First-principles data

crystal; space group; theory; calculated smallest direct gap [eV]
GaCsSe₂; #15; HSEsol; 3.413